First-principles data

With PBEsol on HSE06 geometries, we obtain for an Al$_\text{Zr}$-N$_\text{O}$ pair in monoclinic zirconium(IV) oxide (charge +1, spin 1/2, on the O site with 3 Zr at a mean 2.09 Å, about C1 symmetry, nucleus: Zr with 6 O at 2.03 to 2.30 Å and 1 N at 2.24 Å, 2.24 Å from the atom with the most spin) (remark: this charge is never the stable one) an e²qQ/h (⁹¹Zr) of -49.4 MHz and a spin density integrated over the atom's Voronoi cell of -0.010 electrons.